Simulation summary

(0001) corundum-type gallium(III) oxide surface, slab thickness = 4.5 Å by PBEsol → specific surface energy 1.19 J m-2
Si7CGe6 [Cm], substitutional gallium on the silicon site (GaSi) (site 3 of 7), 14.3% Ga-doped by PBE → average DOS within approximately ±0.4 eV of the Fermi level 0.164 states/eV per atom
Zn3STe2 [F222] by GLLB-SC → calculated band gap 1.71 eV
InGaSSe [Cm], 2D slab, 2 layers thick by r2SCAN+D3(BJ) → calculated smallest direct gap 1.838 eV